[rev-vdW-DF2] solid Mo(C4H6)(C5H5)(allyl) (C4H6 has SMILES C=CC=C), molecular crystal, space group P21/c, 4 formula units per primitive cell: mean Mo-C bond length = 2.308 Å, shortest intermolecular C-H contact = 2.63 Å, shortest intermolecular H-H contact = 2.19 Å, shortest intermolecular C-C contact = 3.45 Å
[rev-vdW-DF2] solid Mo(C6H9)(C5H5)(CO)2 (C6H9 has SMILES C1=CCCC[CH-]1), molecular crystal, space group P21/c, 4 formula units per primitive cell, hypothetical packing copied from the Cr analogue: mean Mo-C bond length = 2.264 Å, shortest intermolecular C-H contact = 2.59 Å, shortest intermolecular O-H contact = 2.41 Å, shortest intermolecular H-H contact = 2.27 Å, shortest intermolecular Mo-C contact = 4.31 Å